DFT results

hexagonal Ba<sub>3</sub>CaO<sub>9</sub>Ru<sub>2</sub> (P6<sub>3</sub>/mmc) / HSE06 hybrid DFT (remark: not the ground state) / calculated widest gap near the Fermi level: 1.726 eV / calculated gap between filled and empty levels: 1.726 eV
(101)-oriented tetragonal Ag<sub>2</sub>BeI<sub>4</sub> surface (I-42m), 16.7-Å-thick slab / r²SCAN+D4+SOC / ionization energy: 6.09 eV